A neutral In vacancy in Mg3Ni2In2 [R-3m] (28-atom cell, from the pure elements) was studied in AM05 (remark: doubtful: it includes the strain energy of another functional's geometry), where its defect formation enthalpy ΔHf equals 2.0 eV.
Within HSE06, the (11-20) surface plane of Se2TbTl [R-3m] (6.2 Å film) (remark: doubtful: this k-mesh is coarse for a metal) is found to have an EA of 3.1 eV.
A (001) film of Zr2C (about 9 Å thick, with V for the outermost Zr) was studied in HISS (remark: doubtful: this k-mesh is coarse for a metal), where its work function φ equals 4.0 eV.
Within r²SCAN+SOC, a neutral As interstitial in Al4AsSb3 [I-42m] (32-atom cell, from the pure elements) (remark: doubtful: it includes the strain energy of another functional's geometry) is found to have a defect formation enthalpy ΔHf of 2.7 eV.